Q: What does r²SCAN+SOC give for LaLuAg2Cu2Zn6 (Imm2, No. 44) (under biaxial strain of +1.6% in the (010) plane)?
A: The density of states N(E) averaged over approximately E_F ± 0.4 eV is 0.465 states/eV per atom.

Q: What does rev-vdW-DF2 give for WTi3SSe7 (P3m1, No. 156) (lattice parameters set to WMo3SSe7 values)?
A: The density of states N(E) averaged over approximately E_F ± 0.4 eV is 0.393 states/eV per atom.